Computed values

PBEsol+DMFT predicts that the (010) surface of Ta2Nb7 (C2/m) (7.0 Å film) has a largest persistent d-electron local moment in the paramagnet of 0.168 μ_B, a largest equal-time local magnetic moment of any d shell of 1.786 μ_B and a quasiparticle mass renormalization of 1.103.
PBEsol+DMFT gives ZnVO3 (No. 63) a largest persistent d-electron local moment in the paramagnet of 1.013 μ_B and a largest equal-time local magnetic moment of any d shell of 1.590 μ_B.
PBEsol+DMFT gives Ta2Nb4As3P3 (No. 8) a largest persistent d-electron local moment in the paramagnet of 0.061 μ_B and a largest equal-time local magnetic moment of any d shell of 1.723 μ_B.
PBEsol+DMFT predicts that a neutral Zr monovacancy in CrTi2ZrN4 (No. 139) (periodic cell with 32 atoms) has a largest persistent d-electron local moment in the paramagnet of 2.851 μ_B and a largest equal-time local magnetic moment of any d shell of 3.127 μ_B.